Compound; Symmetry; Method; Modulus of elasticity in shear [GPa]; Young modulus [GPa]
K2SiN2; Ibam; r2SCAN; 21; 55
Sc2O2S; No. 194; r2SCAN; 75; 193
Mg13Se7S6; No. 148; PBEsol; 48; 118
NOF3; No. 186; r2SCAN+rVV10; 3; 7